Within PBEsol, a (110) slab of Ti2FePt in P4/mmm (film 10.1 angstroms in thickness) is found to have a surface energy of 2.33 J/m².